First-principles data

| Formula | Symmetry | Case | Functional | Remark | Strain perpendicular to the (110) plane [%] |
|---|---|---|---|---|---|
| zinc-blende ZnS | F-43m | +1.5% biaxial strain in the (110) plane | DFT-PBEsol | doubtful | -1.087 |
| ScNbSn4 | I422 | +0.75% biaxial strain in the (110) plane | DFT-PBEsol | - | -0.499 |
| Hf2SrBaO6 | P4/mmm, no. 123 | (110) plane strained biaxially by +0.8% | DFT-PBEsol | - | -0.840 |
| MoW3GeSi7 | I4mm, no. 107 | (110) plane strained biaxially by -3% | DFT-PBE | - | 1.682 |
| Ba6SiGeO10 | I-42m, no. 121 | (110) plane strained biaxially by +0.5% | DFT-r2SCAN | - | -0.465 |
| PbSnGe2 | P-4m2, no. 115 | (110) plane strained biaxially by -1% | DFT-PBEsol | - | 0.993 |
| GaAl2As3 | I-4m2, no. 119 | (110) plane strained biaxially by +1% | DFT (LDA) | - | -1.002 |
| Ta2LaNaO6 | P4/mmm, no. 123 | (110) plane strained biaxially by +2% | DFT-PBEsol | - | -2.015 |
| gamma-Nb4N3 | - | (110) plane strained biaxially by -1.5% | DFT-PBE | - | 1.208 |
| NbHf3O8 | P-4m2, no. 115 | (110) plane strained biaxially by -0.8% | DFT-r2SCAN | - | 0.387 |
| MgKSb | P4/nmm, no. 129 | (110) plane strained biaxially by -1.5% | DFT (LDA) | - | 0.889 |
| tetragonal CoLa2O4 | I4/mmm, no. 139 | (110) plane strained biaxially by -1% | DFT-PBE | - | 1.093 |
| NiTiSi2 | P4/mmm, no. 123 | (110) plane strained biaxially by +0.75% | DFT-PBEsol | - | -0.544 |
| Co2Mn2N | P4/mmm, no. 123 | (110) plane strained biaxially by -2% | DFT-PBEsol | - | 1.763 |
| CuAu-ordered GaInSb2 | - | (110) plane strained biaxially by -1.5% | DFT-PBE | - | 1.452 |
| Tl2V3Sc3C2 | P-4m2, no. 115 | (110) plane strained biaxially by +1% | DFT-PBE | - | -0.621 |
| LaEuP2O8 | I-4m2 | -1% biaxial strain in the (110) plane | DFT-PBEsol | - | 1.532 |
| TiCuRbN2 | P-4m2, no. 115 | (110) plane strained biaxially by -0.8% | DFT-PBEsol | - | 0.238 |
| BaSrTi2O6 | P4mm | +1% biaxial strain in the (110) plane | DFT-PBEsol | - | -0.548 |
| AlScN2 | P4/mmm, no. 123 | (110) plane strained biaxially by -2% | DFT-PBE | - | 1.384 |
| Zr3HfO8 | I-42m, no. 121 | (110) plane strained biaxially by -1.6% | DFT-PBE | - | 1.269 |
| ZrHf3N4 | I4/mmm, no. 139 | (110) plane strained biaxially by +1.2% | DFT-PBE | - | -0.832 |
| Al8Co4Hf | I4/mmm, no. 139 | (110) plane strained biaxially by +3% | DFT-PBEsol | - | -1.736 |
| Ag3LaBa2O6 | P4/mmm, no. 123 | (110) plane strained biaxially by +1.5% | DFT-PBEsol | - | -1.223 |